DFT results

We ran r2SCAN with semicore states on an O atom (bonded to 4 Zn at 1.90 to 2.07 Å) in a-Ga-Zn-O (cation ratio Ga:Zn = 1:2) (non-defective cell, melt-quench realization 6) (remark: such values missed their lab check; a learned potential made the glass) and found that its C_Q(¹⁷O) is 1.52 MHz.